Calculated properties

Na3CaTbMo4O16 (space group P-1, No. 2) | hybrid DFT (HSE06) (remark: 4f levels left out) | calculated E_gap 5.33 eV
bixbyite indium sesquioxide, Ge incorporated on the In sublattice | a hydrogen-like model (on r²SCAN's band mass) (remark: a hydrogen-like estimate) | deepest defect level from the nearest band edge (HSE06) 0.03 eV | germanium donor binding energy below the conduction band edge with the HSE06 hybrid functional 0.03 eV
La3Pd5Si (space group Imma, No. 74), neutral Pd vacancy | DFT (r2SCAN) | change in total supercell magnetisation on introducing a vacancy 0.00 μ_B
Sc2Hf3N4 (space group R-3m) | DFT (r2SCAN) (remark: the magnetic order is undecided) | magnetic moment per atom 0.00 Bohr magnetons per atom
Ni5ZrO4(BO3)2 (space group Pnma, No. 62) | DFT (r2SCAN) | formation enthalpy -1.99 eV per atom
Cd5TeS4 (space group I-4m2, No. 119) | DFT (r2SCAN) | electronic dielectric permittivity εel (r2SCAN meta-GGA) 6.03
MgSb2Te4(0001) (space group R-3m, No. 166) | band alignment in G0W0 (on r²SCAN's bands) | IP (G0W0) 5.18 eV | G0W0 electron affinity 4.32 eV | G0W0 driving force for photocatalytic hydrogen evolution at pH 7 -0.29 eV | hole driving force for water oxidation (G0W0, pH 7) -0.08 eV | min(HER margin, OER margin) at pH = 7 (G0W0, lowest-energy facet) -0.29 eV
TiVGeC (space group P-3m1) | DFT (r2SCAN) | V/N 12.5 Å³/atom
calcium ferrite-type strontium scandate | DFT (r2SCAN) | magnetic moment per atom 0.00 Bohr magnetons per atom
LiGa(CO3)2 (space group R-3, No. 148), start: r²SCAN | G0W0 from r²SCAN | min. Eg^dir (G0W0, r2SCAN start) 8.09 eV | ΔEg (direct minus fundamental, G0W0 from r²SCAN) 0.75 eV
BaZnAsF (space group P4/nmm, No. 129) | hybrid DFT (HSE06) (remark: or more) | HSE06-calculated hole mass mh along the highest-mass direction 50 m_0
Ba3Pt2Sb3(11-21) (space group P-62m, No. 189), slab: large | DFT (r2SCAN) | r2SCAN Ead(OCH3) -0.95 eV
AcSb (space group Fm-3m, No. 225) | hybrid DFT (HSE06) (remark: without spin-orbit coupling) | calculated E_gap 0.10 eV
Pt3Al (space group Pm-3m), (111) surface | RPBE (remark: on (111), C next to Pt, O to Al and Pt) | RPBE energy barrier for dissociative chemisorption of CO2(g) 0.96 eV | RPBE dissociative adsorption energy of CO2 (adjacent fragments) 0.51 eV | DFT-RPBE transition state energy for dissociative chemisorption of CO2 0.96 eV
Heusler Fe2MnAl (space group Fm-3m) | revTPSS | mass density 7.32 g/cm³
CaYBiSe4(001) (space group P2/m, No. 10) | DFT (r2SCAN) | surface energy γ 0.49 J m-2